Simulation summary

| Compound | Symmetry | Case | Method | Result |
|---|---|---|---|---|
| zinc-blende gallium arsenide | F-43m, cubic | Sb$_{\mathrm{Ga}}$ defect, 1 in 16 | PBEsol | substitution energy 2.33 eV |
| ZnNiPd$_2$Sc$_4$(11-20) | R-3m, rhombohedral | 9.2 Å film | PBEsol | electron work function 3.49 eV |